r2SCAN+rVV10 gives the band of the antisymmetric Mo-F stretch of F bonded to Mo (mixed with the motion of the slab's own bonds; wag of NH2 bonded to Si; one mode per cell) at the reacting site after the step N-H* + MoF6 → N-MoF5* + HF on β-Si3N4(0001) with 6.0 NH2 and 6.0 NH per nm² (1.5 nm² cell) (remark: the product may have lower forms) a mean length of the stretching bonds of 1.899 Å and a Cartesian force constant between the bond's two atoms (along the bond) of 16.8 eV/Å².
PBEsol predicts that the band of the O-H stretch of hydrogen-bonded OH bonded to two Hf (3 modes per cell) on hydroxylated monoclinic HfO2(-111), with 2.3 terminal OH, 2.3 bridging OH and 2.3 H2O per nm² (1.3 nm² cell) has a mean length of the stretching bonds of 0.992 Å.
r2SCAN+rVV10 gives the band of the Si-Cl stretch of Cl bonded to Si (mixed with the motion of the slab's own bonds; one mode per cell) at the reacting site after the step Si-H* + HfCl4 → Si-Cl* + HfHCl3 on Si(100)-(2×1), with one H on each dimer atom (1.2 nm² cell) (remark: the product may have lower forms) a mean length of the stretching bonds of 2.083 Å and a Cartesian force constant between the bond's two atoms (along the bond) of 13.2 eV/Å².
rev-vdW-DF2 predicts that the band of the O-H stretch of weakly hydrogen-bonded OH bonded to Si (one mode per cell) at the reacting site before the step O-H* + Si(nPr)Cl3 → O-SiCl3* + C3H8 on α-cristobalite SiO2(101) surface with 4.9 single silanol groups per nm² (cell covering 1.6 square nanometres) has a mean length of the stretching bonds of 0.981 Å.
r2SCAN+rVV10 predicts that the band of the O-H stretch of hydrogen-bonded OH bonded to two Al (the lower in wavenumber of 2 such; one mode per cell) at the reacting site after the step O-H* + O-MoF5* → (O)2MoF4* + HF (earlier: MoF6 binds at O-H and loses F as HF) on α-Al2O3(0001) (hydroxylated, bridging OH: 15.3 nm⁻²) (cell covering 1.4 square nanometres) (remark: the product may have lower forms) has a mean length of the stretching bonds of 0.972 Å, a Cartesian force constant between the bond's two atoms (along the bond) of 44.0 eV/Å² and a hydrogen-bond length from H to F of 1.80 Å.
r2SCAN+rVV10 predicts that the band of the Al-N stretch of NH2 bonded to Al (mixed with the motion of the slab's own bonds; one mode per cell) at the reacting site after the step N-H* + SiMe3(NMe2) → N-SiMe3* + HNMe2 on (10-10) face of AlN whose topmost Al atoms each carry one NH2 and whose topmost N atoms each carry one H (cell covering 0.9 square nanometres) (remark: the product may have lower forms) has a mean length of the stretching bonds of 1.827 Å, a Cartesian force constant between the bond's two atoms (along the bond) of 15.5 eV/Å² and a share of the named motion in the band of 71 %.